First-principles data

| Compound | System | Functional | Remark | Bond dissociation energy (BDE) at 0 K [eV] |
|---|---|---|---|---|
| gas-phase dissociation 1-C4F8 → CF2CFCF2 + CF3 | parent molecule: octafluoro-1-butene | r2SCAN-D4//ωB97X-D3(BJ) | not checked against measurements | 3.27 |
| gas-phase dissociation Ru(allyl)I → Ru(allyl) + I | - | ωB97M-V//ωB97X-D3(BJ) | not checked against measurements | 2.88 |
| the gas-phase dissociation GaCl2 → GaCl + Cl | - | CCSD(T)//ωB97X-D3(BJ) | not checked against measurements | 1.95 |
| the gas-phase dissociation GaF2Cl → GaFCl + F | - | CCSD(T)//ωB97X-D3(BJ) | not checked against measurements | 5.27 |
| Sr(OH)₂(g) dissociating to Sr(OH)(g) and OH(g) | - | r2SCAN-D4//ωB97X-D3(BJ) | not checked against measurements | 4.35 |
| dissociation of CHF₂I into CHF₂ and I in the gas phase | - | ωB97M-V//ωB97X-D3(BJ) | not checked against measurements | 2.19 |
| GaCl(NH₃)(g) dissociating to GaCl(g) and NH₃(g) | - | ωB97M-V//ωB97X-D3(BJ) | not checked against measurements | 0.38 |
| gas-phase dissociation InMe(OH)2 → InMe(OH) + OH | - | r2SCAN-D4//ωB97X-D3(BJ) | not checked against measurements | 3.57 |
| gas-phase dissociation NiCpH → NiCp + H | - | B2GP-PLYP-D3(BJ)//ωB97X-D3(BJ) | not checked against measurements | 2.18 |
| dissociation of SnFBr₂ into SnBr₂ and F in the gas phase | - | ωB97M-V//ωB97X-D3(BJ) | not checked against measurements | 3.00 |
| SiCl₂(CO)(g) dissociating to SiCl₂(g) and CO(g) | - | r2SCAN-D4//ωB97X-D3(BJ) | not checked against measurements | 0.08 |
| the gas-phase dissociation IrCp(PMe3) → Ir(PMe3) + Cp | - | ωB97M-V//ωB97X-D3(BJ) | not checked against measurements | 3.22 |